Calculated properties

## Li₂Ca₆Sc₄O₁₁ (lithium calcium scandium oxide) [R3̄m, no. 166], substrate: GaN(0001)
r2SCAN results
in-plane strain for the best simple epitaxial match to (0001)-oriented GaN: 2.3 %
epitaxial strain on GaN(0001) at the optimal symmetry-conserving lattice match: 2.3 %
lattice mismatch strain with GaN(0001) for the best simple match that retains symmetry: 2.3 %
area of the smallest interface cell matching the GaN(0001) substrate to within 2%: 114 Å²